DFT results

1. K3TaNb2O9 (P4mm): SevenNet-0 (machine-learned potential) lowest Γ-point phonon frequency excluding acoustic modes (imaginary reported as negative) -109.5 cm-1
2. ordered PbZr₀.₅Ti₀.₅O₃ (No. 87): MACE-MPA-0 (machine-learned potential) lowest Γ-point phonon frequency excluding acoustic modes (imaginary reported as negative) -93.83 cm-1
3. LiSbO2 (R-3m): MACE-MPA-0 (machine-learned potential) lowest Γ-point phonon frequency excluding acoustic modes (imaginary reported as negative) -196.7 cm-1
4. tolbachite (CuCl₂) (No. 12): r2SCAN+rVV10 lowest Γ-point phonon frequency excluding acoustic modes (imaginary reported as negative) 99.16 cm-1
5. C (No. 227), +0.5% biaxial strain in the (111) plane: r2SCAN+D3(BJ) lowest Γ-point phonon frequency excluding acoustic modes (imaginary reported as negative) 1315 cm-1
6. Fe2CoPt3Ni2 (Pmm2): EAM (force field) lowest Γ-point phonon frequency excluding acoustic modes (imaginary reported as negative) 87.45 cm-1
7. Al1 N3 Zr4 (No. 194), on the lattice of Ti4AlN3: DFT (PBE) lowest Γ-point phonon frequency excluding acoustic modes (imaginary reported as negative) 68.67 cm-1
8. Br3 Cs2 Rb1 (No. 139): DFT (PBE) lowest Γ-point phonon frequency excluding acoustic modes (imaginary reported as negative) 22.94 cm-1, mean clamped-ion dielectric constant 2.490
9. ordered GeS₀.₅Se₀.₅ (No. 166): rev-vdW-DF2 lowest Γ-point phonon frequency excluding acoustic modes (imaginary reported as negative) -100.2 cm-1
10. Al3 Ga2 In1 N6 (No. 156): DFT (PBE) lowest Γ-point phonon frequency excluding acoustic modes (imaginary reported as negative) 67.92 cm-1
11. Al1 B2 In2 P5 (No. 8): SevenNet-l3i5 (machine-learned potential) lowest Γ-point phonon frequency excluding acoustic modes (imaginary reported as negative) 39.14 cm-1
12. Co1 Mn2 Ni1 (No. 123): MEAM (force field) (remark: doubtful: it relaxed to a cell whose proportions differ from the given one's by over 8%) lowest Γ-point phonon frequency excluding acoustic modes (imaginary reported as negative) 175.4 cm-1
13. Mo2 N3 Ti1 (No. 164): DFT (PBE) lowest Γ-point phonon frequency excluding acoustic modes (imaginary reported as negative) 101.0 cm-1
14. Ga2 N4 Sc1 Y1 (No. 160): PET-MAD-S 1.6 (machine-learned potential) lowest Γ-point phonon frequency excluding acoustic modes (imaginary reported as negative) -117.2 cm-1
15. Pt3 S4 (No. 227): PET-OMat-S (machine-learned potential) lowest Γ-point phonon frequency excluding acoustic modes (imaginary reported as negative) -31.62 cm-1
16. Cs4MnAs2Cl12 (R-3m): DFT (PBEsol) lowest Γ-point phonon frequency excluding acoustic modes (imaginary reported as negative) 36.94 cm-1
17. Hg2SSe (P-4m2), +1% biaxial strain in the (001) plane, other dimensions held: Stillinger-Weber (force field) lowest Γ-point phonon frequency excluding acoustic modes (imaginary reported as negative) 69.79 cm-1
18. ordered Sr₀.₅Ca₀.₅SnO₃ (No. 123): DFT (PBE) lowest Γ-point phonon frequency excluding acoustic modes (imaginary reported as negative) -125.4 cm-1
19. Se1 Zn1 (No. 129), +3% biaxial strain in the (001) plane, other dimensions held: PBEsol+D3(BJ)-ATM lowest Γ-point phonon frequency excluding acoustic modes (imaginary reported as negative) 73.44 cm-1
20. ordered NaTa₀.₅Nb₀.₅O₃ (No. 225): MACE-MPA-0 (machine-learned potential) lowest Γ-point phonon frequency excluding acoustic modes (imaginary reported as negative) -116.8 cm-1
21. t-Se: DFT (PBEsol) lowest Γ-point phonon frequency excluding acoustic modes (imaginary reported as negative) 127.2 cm-1
22. O1 Rb1 Se1 Y1 (No. 25): DFT (PBE) lowest Γ-point phonon frequency excluding acoustic modes (imaginary reported as negative) 45.23 cm-1
23. ordered CdS₀.₅Te₀.₅ (No. 156): PBE+D3 lowest Γ-point phonon frequency excluding acoustic modes (imaginary reported as negative) 21.80 cm-1
24. D019 YAl₃, -3.6% biaxial strain in the (0001) plane: PET-OMAD-S (machine-learned potential) lowest Γ-point phonon frequency excluding acoustic modes (imaginary reported as negative) 128.6 cm-1